formula & case & theory & remark & result \\
\hline
C54 TiSi$_{2}$ with Al substituted on Ti sites at the (113) twin boundary & occupying the Ti site 0.5 Å away from the GB plane, solute areal density 1/(0.72 nm²), shortest axis a, longest axis c & DFT-r2SCAN & not checked against measurements & segregation energy from a substitutional site in bulk TiSi2 (negative if bound) -0.52 eV \\
Cl_Si at the coherent C54-TiSi$_{2}$(001)/O-terminated SiO$_{2}$(0001) (α-quartz) interface & interfacial area of 0.59 nm² per solute, 1:1 surface-cell matching, rotated 0.1°, strains of -2.9% and -3.4% applied to SiO$_{2}$, a the shortest and c the longest lattice axis & DFT-PBEsol & not checked against measurements; an idealized interface, with no sites tried inside the SiO2 & segregation energy from a substitutional site in bulk TiSi2 (negative if bound) (most stable site) -1.86 eV \\
Cl substituting for Si at the coincidence interface of C54 TiSi2(001) with Ti-terminated TiN(111) & interfacial area of 1.38 nm² per solute, 7:19 surface-cell matching, rotated 4.2°, strains of -3.1% and -3.6% applied to TiN, a the shortest and c the longest lattice axis & DFT-r2SCAN & not checked against measurements; an idealized interface, with no sites tried inside the TiN; may not be fully relaxed; the host has moments that may be an artifact; the interface was relaxed in a higher electronic state & segregation energy from a substitutional site in bulk TiSi2 (negative if bound) (most stable site) -1.62 eV \\
Al substituting for Si at the coincidence interface of C54 TiSi2(001) with Si-terminated 3C-SiC(111) & substituting for Si 3.3 Å from the interface plane, one solute atom per 0.59 nm², matched at 3:7 surface cells, rotated by 10.7°, SiC strained by 1.6% and 1%, with a the shortest axis and c the longest & DFT-r2SCAN & not checked against measurements; an idealized interface, with no sites tried inside the SiC & segregation energy from a substitutional site in bulk TiSi2 (negative if bound) -0.48 eV \\
B substituting for Si at the metastable form of the coincidence interface of C54 TiSi2(001) with N-terminated wurtzite AlN(000-1) & substituting for Si 0.6 Å from the interface plane, one solute atom per 0.79 nm², matched at 4:9 surface cells, rotated by 0.1°, AlN strained by 2.5% and 1.9%, with a the shortest axis and c the longest & DFT-r2SCAN & not checked against measurements; an idealized interface, with no sites tried inside the AlN; the clean interface may be only metastable & segregation energy from a substitutional site in bulk TiSi2 (negative if bound) -1.24 eV \\